Within HSE06-D3(BJ)//r2SCAN+rVV10, the reaction H* → H(g) (desorption of a radical) at a surface Si atom on H-covered 4H-SiC(11-20) (1.07 nm² supercell) (remark: not checked against measurements) is found to have a desorption energy of 3.94 eV.